First-principles data

Rh_n (n = 2) on an α-cristobalite SiO2(101) slab carrying 4.9 surface NH2 groups/nm² (no reaction with the surface) was studied in rev-vdW-DF2 (remark: the same calculation in r2SCAN+rVV10 missed its lab check; may include a change of the surface itself; an atom lies within the surface; the surface is metastable, as it has a lower form), where its relative energy of the upright or heaped isomer with respect to the flat-lying isomer equals 0.96 eV.
Within HISS, the O self-interstitial in bixbyite yttria (M_tot = 1 μ_B at q = -1, M_tot = 0 μ_B at q = -2) (remark: one charge is never the lowest (negative U); the host also self-traps holes; from an extrapolated curve; such barriers missed their lab check, and real ones can be far lower) is found to have a ΔEb for hole capture, q = -2 (classical, from potential energy curves along the configuration coordinate) of 0.11 eV.
the substitutionally W-doped Σ5 (210)[001] symmetric tilt GB in fcc Cu (0.14 nm² of GB area per W atom, stretched perpendicular to the GB plane at 0 K, in-plane lattice parameters fixed, bicrystal of 30 sites, 3.6 Å minimum width, GBs 12 Å apart, strain measured from the undoped bicrystal length, tension taken as positive) was studied in RPBE (remark: not fully relaxed), where its tensile stress at 24.75% strain equals 10.9 GPa, its tensile stress at 25.5% strain equals 11.8 GPa and its tensile stress at 27% strain equals 11.5 GPa.
Vacancy-assisted In migration in IrSi (iridium monosilicide) [Pnma] (Si-site species + V_Si pair, cell setting b < a < c, chemical-potential range cut off by elemental precipitation or spontaneous vacancies, stability against other compounds not imposed) was studied in r²SCAN (remark: this method missed its lab check; an upper bound; diffusion in real samples may be far faster), where its diffusion activation energy at the equilibrium vacancy concentration under Ir-rich conditions equals 3.10 eV and its diffusion activation energy at the equilibrium vacancy concentration under Si-rich conditions equals 4.56 eV.
a Se vacancy near the interface of amorphous Al2O3 on monolayer WSe2 (1.6 Å into the monolayer WSe2 from interface 1, at a site bonded to 3 W) was studied in HSE06+D3(BJ) (remark: one site in one model), where its total spin magnetisation in charge state -2 equals 0.00 μB and its shortest W–W internuclear distance across the vacancy with defect charge q = -2 equals 2.83 Å.
Within r²SCAN+rVV10, a single Ta atom adsorbed on the Au(111) surface at a biaxial tensile strain of 1.5% (remark: the adatom is metastable, as it's lower once it enters or rearranges the surface) is found to have an energy change for site exchange with a surface atom of -2.363 eV.
Mg on a lattice site adjacent to a C vacancy in cubic diamond (carbon) (charge +1, spin 3/2, about C2h symmetry, nucleus: C with 3 C at 1.49 to 1.51 Å and 1 Mg at 2.10 Å, with the most spin, mean of 2 alike) was studied in PBEsol on HSE06 geometries (remark: a state with opposed spins is lower; the ground state is unsure; not a gapped ground state in this method), where its isotropic ¹³C hyperfine coupling constant equals 33.3 MHz, its ¹³C anisotropic hyperfine parameter b (A∥ = a + 2b) equals 16.7 MHz and its net spin within the atom's Voronoi cell equals 0.442 electrons.
A substitutional C impurity at the N site in h-boron nitride [P6_3/mmc] (M_tot = 1 μ_B at q = 0, M_tot = 0 μ_B at q = -1) was studied in HSE06 + one-dimensional multiphonon theory (remark: from an extrapolated curve; other routes probably dominate; such values missed their lab check badly, and real capture can be far faster), where its hole trapping cross-section at 300 K, direct multiphonon mechanism, trap charge -1 before capture equals 2.1e-20 cm², its hole trapping cross-section at 150 K, direct multiphonon mechanism, trap charge -1 before capture equals 3.9e-20 cm², its hole trapping cross-section at 450 K, direct multiphonon mechanism, trap charge -1 before capture equals 1.9e-20 cm², its hole trapping coefficient at 300 K via direct multiphonon emission, trap charge state -1 prior to capture equals 1.6e-13 cm³/s and its activation energy of the hole capture cross section near 300 K for charge state -1 equals -0.02 eV.
Within r²SCAN+rVV10//rev-vdW-DF2, the reaction Rh(Me-amd)(CO)2* → Rh(Me-amd)(CO)* + CO* on Rh(111) precovered with 11.4 Al per nm² (1.57 nm² cell, Me-amd: N,N'-dimethylacetamidinate) (remark: the same calculation in rev-vdW-DF2 missed its lab check on clean surfaces' barriers; the surface itself rearranges; the layer rearranges into a higher form than its reference, and a lower one may exist; an adsorbed state may be short-lived; it may split as it lands; the layer has a lower arrangement that the search missed; the barrier may be far too high, as the path may not begin at the reactant's lowest pose; the search may have missed a lower arrangement of the layer; only an estimate, as no saddle converged; the slab's lower magnetic state isn't used) is found to have an Ea from the adsorbed reactant of 0.52 eV.
a freestanding (100)-oriented Hf0.5Zr0.5O2 thin film 6 cation layers thick, cut from the ferroelectric orthorhombic Pca2_1 phase (polar axis c, Hf and Zr in alternate planes, 1×2 cell, bare, doped with 1 La for Hf and 1 F for O per 51 Å² cell, dopants in the outermost cation layer at the face with the lower vacuum level before doping) was studied in r²SCAN+rVV10 (remark: this method missed its lab check; the doped film is only metastable), where its ΔE_seg referenced to the film's central layers (negative if exothermic) equals -2.311 eV per La.
Within HSE06 on r²SCAN geometries, SnO2 (P42/mnm) heavily doped with Te to 1.1×10²¹ cm⁻³ (4.17% substitution of Sn) (neutral dopants in a periodic supercell, undoped r2SCAN lattice parameters, without SOC) (remark: not checked against measurements) is found to have a shift of the valence band maximum on doping, referenced to the host atomic cores of -0.020 eV, an unfolded spectral weight of the valence band maximum of 100 % and a Te character of the VBM of 0.0 %.
Within transition-state theory on r²SCAN+rVV10, the reaction N-H* + [Cu(iPr-amd)]2 → N-Cu2(iPr-amd)* + HiPr-amd (first ligand exchange; iPr-amd = N,N'-diisopropylacetamidinato) on β-Si3N4(0001) with respective NH2 and NH surface densities of 6.0 and 6.0 nm⁻² (A_cell = 1.50 nm²) (remark: this method missed its lab check on barriers; crowded by its periodic images; the products lie above the transition state) is found to have a log10 k for the surface reaction of the adsorbed reactant (k in s⁻¹, 100 °C) of 2.4, a log10 k for the surface reaction of the adsorbed reactant (k in s⁻¹, 200 °C) of 4.6, a log10 k for the surface reaction of the adsorbed reactant (k in s⁻¹, 300 °C) of 6.0 and a log10 k for the surface reaction of the adsorbed reactant (k in s⁻¹, 400 °C) of 7.0.